DFT results

Within r2SCAN, Heusler LiAg2In is found to have a frequency of the lowest Γ-point optical mode (negative values denote imaginary frequencies) of 87.10 cm^-1.
Within PBEsol, AlB2N3 (space group Cmc21) is found to have a G_Hill of 212.6 GPa, a VRH Young's modulus of 513.1 GPa, a Voigt-Reuss-Hill Poisson ratio ν_VRH of 0.207, a Vickers hardness predicted by an empirical model of 32.10 GPa and a polycrystalline longitudinal sound velocity of 12.84 km/s.